Pt2Ag (P-3m1, #164) by optB86b-vdW → D_calc 17.47 g/cm^3, decomposition energy ΔEd (compound minus competing phases) 30 meV atom⁻¹, electronic DOS g(EF) 1.05 per eV per atom
Ti2Be2C3 (R-3m, #166) by DFT-r2SCAN → D_calc 4.08 g/cm^3, decomposition energy ΔEd (compound minus competing phases) 4 meV atom⁻¹, atomisation energy per atom 6.36 eV/atom, electronic DOS g(EF) 0.09 per eV per atom
PoS2 (P-3m1, #164) by vdW-DF-cx → D_calc 5.92 g/cm^3, decomposition energy ΔEd (compound minus competing phases) -70 meV atom⁻¹
Sr2AuSi3 (Fddd, #70) by DFT-r2SCAN → D_calc 5.36 g/cm^3, decomposition energy ΔEd (compound minus competing phases) -59 meV atom⁻¹, atomisation energy per atom 4.19 eV/atom, electronic DOS g(EF) 0.18 per eV per atom